First-principles data

Compound	Symmetry	System	Functional	Remark	Result
rhombohedral ordered Mg0.5Zn0.5O	R-3m	neutral oxygen interstitial (O_i), -1.6% biaxial strain in the (0001) plane (cubic {111}), 28-atom supercell, referenced to the pure elements	DFT-PBE	-	E_form 2.44 eV
triclinic In5AlP6	P1	neutral aluminum-on-indium antisite defect (Al_In) (site 3 of 5), supercell size: 24 atoms	PW91	-	calculated largest Eg near the Fermi energy 1.187 eV; calculated energy separation between the highest filled and lowest empty states 1.187 eV
monoclinic Sn3PtSe8	P2/m	gallium replacing tin (Ga_Sn) (site 3 of 3), on 1 of 6 sublattice sites	r²SCAN+rVV10	doubtful: it includes the strain energy of another functional's geometry	ΔE_sub 0.53 eV
Hf2TiC2O	I4/mmm	(110) surface, 9.1 Å film	WC	doubtful: it includes the strain energy of another functional's geometry	specific surface energy 1.63 J/m^2
SrCaHfRuO6	I-4	-	MACE-MPA-0 (machine-learned potential)	-	largest normal-mode wavenumber at the simulation cell's Brillouin-zone center 751.5 cm⁻¹
monoclinic Hf2TiS3Se3	Cm	-	r²SCAN+D3(BJ)	-	directionally averaged hole effective mass (harmonic mean) 0.263 m₀
orthorhombic TiSi	Cmmm	(010) slab, film 6.2 angstroms in thickness	r²SCAN+rVV10	doubtful: it includes the strain energy of another functional's geometry	specific surface energy 1.36 J/m^2
4H-Ge	-	-	HSEsol	-	calculated direct band gap 0.583 eV